Computed values

| compound | symmetry | method | calculated VBM–CBM gap [eV] |
|---|---|---|---|
| CrMoAs22Te12Se24 | P1 | hybrid DFT (HSE06) | 1.06 |
| magnesium zinc beryllium telluride (Mg3ZnBeTe5) | P1, triclinic | hybrid DFT (HSE06) | 3.18 |
| SrCaSiO4 | P21/c | r²SCAN+rVV10 | 5.49 |
| cesium actinium telluride (CsAcTe2) | Fd-3m, cubic | hybrid DFT (HSE06) | 2.33 |